Computed values

crystal & system & method & remark & result \\
\hline
OH-terminated amorphous Al$_{2}$O$_{3}$ (7.2 OH nm⁻²) & reaction O-H* + MoCl5 → O-MoCl4* + HCl at a full inhibitor layer of methanesulfonic acid (bound by MeSO3H + OH* → CH3SO3* + H2O; 3.6 per nm²), less one molecule per cell,, 1.11 nm² surface unit cell, gas-phase pressure of 10 Pa & transition-state theory on optB88-vdW//r2SCAN+rVV10 & not checked against measurements; one patch of a glass that a learned potential made; the slab has a lower form; with estimated vibrations & Arrhenius activation energy of the reaction from the adsorbed state (400 °C) 0.73 eV; log10 of the rate constant of the reaction from the adsorbed state in s⁻¹ (400 °C) 7.7; log10 of the reaction probability per collision (400 °C) -0.8 \\
bare Ru(0001) & reaction MoCl5 → MoCl4* + Cl* at a full inhibitor layer of (dimethylamino)trimethylsilane (bound by SiMe3(NMe2) → SiC5H14N* + ½ H2; 1.9 per nm²), less one molecule per cell,, 1.57 nm² cell, gas at 10 Pa & transition-state theory on optB88-vdW//r2SCAN+rVV10 & not checked against measurements; its electronic state is in doubt; with estimated vibrations & Arrhenius activation energy of the reaction from the adsorbed state (400 °C) 0.49 eV; log10 of the rate constant of the reaction from the adsorbed state in s⁻¹ (400 °C) 9.5; log10 of the forward rate per site in s⁻¹, ignoring the reverse reaction (400 °C) 4.1 \\